DFT results

Formula; System; Functional; Remark; Segregation energy referenced to the solute's lowest-energy site in bulk Ir (negative values favor segregation) [eV]
B diffusion along the Σ11 symmetric tilt grain boundary of fcc Ir with boundary plane (113) and tilt axis [1-10]; -; RPBE; the same calculation in r2SCAN missed its lab check; -1.04
O diffusion along the coincidence interface of Ir(111) with Ti-terminated TiN(111); matched at 16:13 surface cells, rotated by 13.9°, TiN strained by 0.8% and 0.8%; r²SCAN; "this method missed its lab check; an idealized interface; metastable, as the host can rebuild around the defect"; -3.21
Th diffusion along the coherent interface of Ir(111) with Ru(0001); 1:1 surface unit cells, twist angle 0°, in-plane strain in Ru of 0.5% and 0.5%; RPBE; "the same calculation in r2SCAN missed its lab check; an idealized interface"; 0.01